[DFT (r2SCAN)] CaBiTeO6 in P-31c: E_form = -1.60 eV/atom
[DFT (r2SCAN)] Pd7GaTe2 in I4/mmm: mean atomic volume = 17.7 Å3/atom